First-principles data

BaCaAl$_4$Se$_4$Te$_4$ [C222]
functional: DFT-LDA
remark: doubtful: it includes the strain energy of another functional's geometry
formation energy: -1.00 eV/atom

SiO$_2$ [P2$_1$], substitutional Pd impurity at the Si site (site 2 of 2), 1 in 16
functional: SOGGA11-X
calculated gap between filled and empty levels: 3.936 eV
net spin moment of the cell: 2 μB
largest spin moment on one atom: 0.825 μB

FeSi2 [Cmce], Cd substituting for Si (site 2 of 2), 3.12% Cd
functional: DFT (PBEsol)
remark: doubtful: the moment doesn't fit the electron count, so bands are partly filled on this k-mesh
net spin moment of the cell: 1.015 μB
largest spin moment on one atom: 0.290 μB

chalcopyrite AgInS$_2$ [I$\bar{4}$2d], substitutional vanadium impurity at the In site, 1 in 10
functional: HLE17
net spin moment of the cell: 1.997 μB
largest spin moment on one atom: 2.049 μB